Computed values

Task: estimate the HSE06 hybrid DFT result for the point defect Scᵢ in Si (silicon) (charge 0, spin 3/2, about Td symmetry, nucleus: Sc with 10 Si at 2.50 to 2.79 Å, part of the defect and with the most spin) (remark: transition-metal guests' couplings missed their lab check; the ground state is unsure; sensitive to the k-mesh; the orbital term is left out, and may be large).
Answer: ⁴⁵Sc isotropic hfc constant -13.0 MHz and b(⁴⁵Sc) (where A∥ = a + 2b) 0.00 MHz